Computed values

[PBEsol on r²SCAN geometries] MoN in Pnma, no. 62, Pd_N, rich limits from the elemental reference phases or the onset of spontaneous vacancy formation, neglecting secondary compound phases (remark: not checked against measurements; the perfect host can distort, which makes this less sure): Pd impurity formation energy in the Mo-rich limit, referenced to bulk Pd = 4.69 eV, Pd impurity formation energy in the N-rich limit, referenced to bulk Pd = 5.76 eV
[HSE06 on r²SCAN geometries] one extra Sr atom in phosphosilicate glass whose P:Si atomic ratio is 1:8, charge state +2, EF at midgap, averaged over the lowest-energy site of each cell (remark: not checked against measurements; the glass is a bond-switching model): solution energy (atomic Sr reference) = -4.91 eV